Calculated properties

According to r2SCAN+rVV10, a surface Mo atom (bonded to 10 Mo, and to O of the adsorbate; 0.1 Å above the adsorbate-free surface's top heavy atom; one of 2 alike) beside intact adsorbed HCHO on clean Mo(110) (coverage 0.89 per nm²) has a minimum bond distance r_min(Mo–Mo) of 2.67 Å, a maximum Mo–Mo bond length of 3.18 Å and a substrate–adsorbate bond distance d(Mo–O) of 2.20 Å.